Calculated properties

DFT-LDA predicts that an isolated sheet of monoclinic NbMoS$_{3}$Se [Cm, no. 8] (2-layer stack) has a calculated bandgap energy of 0.00 eV.
SevenNet-0 (machine-learned potential) gives monoclinic Al$_{8}$P$_{7}$Sb [Cm, no. 8] a G$_{H}$ of 32.69 GPa, a Young's modulus E in the Hill approximation of 86.56 GPa, a Γ-point frequency of the computational cell's topmost phonon branch of 435.1 cm-1, a Poisson's ratio ν$_{H}$ in the Hill approximation of 0.324, a Vickers hardness (empirical model) of 4.936 GPa and a polycrystalline P-wave velocity of 6.875 km/s.
MACE-MPA-0 (machine-learned potential) gives the point defect H$_\text{i}^{0}$ in cassiterite (tin(IV) oxide) ((001) biaxial strain ε = +3%, 24-atom cell, O-rich limit) a formation energy of 0.01 eV.
PET-OMat-S (machine-learned potential) gives the (100) surface of Co2ZrSi2 [I4/mmm] (5.6 Å film) a γ$_{surf}$ of 2.42 J/m².
DFT (PBEsol) gives the point defect In$_\text{Sn}$ (site 2 of 2) in orthorhombic Ag$_{3}$Cu$_{3}$Sn$_{2}$ [Pmm2, no. 25] (12.5% In-doped) a lattice parameter a of 4.485 Å, a unit cell dimension b of 5.805 Å, a lattice parameter c of 4.947 Å, an avg. dopant–NN distance (12 neighbors) of 2.870 Å and a relative change in volume per atom of -0.199 %.
DFT (PBE) gives monoclinic ScInAlN$_{3}$ [P2$_{1}$/m, no. 11] a hole conductivity effective mass (directional harmonic mean) of 0.665 m0.
SevenNet-l3i5 (machine-learned potential) predicts that monoclinic Sc$_{4}$AlGaN$_{6}$ [Cm, no. 8] has an enthalpy of formation of -1.45 eV/atom.
MACE-MPA-0 (machine-learned potential) predicts that rhombohedral Ca$_{2}$SiCO$_{6}$ [R32, no. 155] has a volume of 13.6 Å^3/atom.
DFT-LDA predicts that the orthorhombic CoNiGeSi(010) surface [Pmc2$_{1}$, no. 26] (11.6-Å-thick slab) has a vacuum work function of 4.34 eV.
MS2 predicts that monoclinic OsRuAl$_{4}$ [C2/m, no. 12] (remark: doubtful: it includes the strain energy of another functional's geometry) has an enthalpy of formation of -0.64 eV/atom.
PBE+D4 predicts that the point defect Bi$_\text{Si}$ in stishovite (silicon(IV) oxide) (1 out of 8) (remark: doubtful: the moment doesn't fit the electron count, so bands are partly filled on this k-mesh) has a net spin magnetisation per cell of 0.500 μ_B and a largest single-site spin moment (m$_{max}$) of 0.223 μ_B.
r2SCAN meta-GGA predicts that the rhombohedral lanthanum oxide fluoride(0001) surface [R-3m, no. 166] (20.1-Å-thick slab) has a CBM depth below vacuum of 1.30 eV.
DFT (PBEsol) predicts that TaNb2C3 [Immm] has a calculated bandgap energy of 0.00 eV.
vdW-DF-C09 gives the monoclinic Pt$_{3}$Pd$_{2}$(100) surface [C2/m, no. 12] (8.0-Å-thick slab) (remark: doubtful: it includes the strain energy of another functional's geometry) a γ$_{surf}$ of 2.26 J/m².
HSE06+D3(BJ) gives an isolated sheet of orthorhombic plumbous oxide (2-layer stack) a VBM depth below vacuum of 5.38 eV.
DFT (PBEsol) predicts that Mg2Zn2Te3Se [R3m] (remark: doubtful) has a static k value of 10.2.
DFT-LDA gives the rhombohedral Zn$_{2}$SeTe(11-20) surface [R3m, no. 160] (8.4-Å-thick slab) a VBM depth below vacuum of 5.45 eV.
PET-OMat-S (machine-learned potential) predicts that the point defect In$_\text{P}^{0}$ in tetragonal In$_{2}$AsP [P-4m2, no. 115] (32-atom simulation cell, with respect to the elemental phases) has a formation energy of 2.03 eV.
DFT (PBE) predicts that orthorhombic FeCoB$_{2}$ [Pmn2$_{1}$, no. 31] (remark: doubtful: it includes the strain energy of another functional's geometry) has an enthalpy of formation of -0.36 eV/atom.
DFT (PBE) predicts that the monoclinic K$_{2}$MgMnF$_{6}$(110) surface [C2/m, no. 12] (12.4-Å-thick slab) has a VBM depth below vacuum of 3.47 eV.
revPBE predicts that the cubic strontium disilicide(001) surface (8.1-Å-thick slab) has a vacuum work function of 3.11 eV.
DFT (PBE) gives trigonal ScGa$_{3}$Al$_{2}$N$_{6}$ [P3m1, no. 156] a lattice parameter a of 3.230 Å and a lattice parameter c of 15.74 Å.
PET-OMat-S (machine-learned potential) gives orthorhombic Ti$_{2}$TaPd$_{3}$Ge$_{3}$ [Amm2, no. 38] an enthalpy of formation of -0.57 eV/atom.
DFT (PBE) predicts that the rhombohedral PbCdTe$_{2}$(10-10) surface [R-3m, no. 166] (6.5-Å-thick slab) has a calculated bandgap energy of 0.64 eV.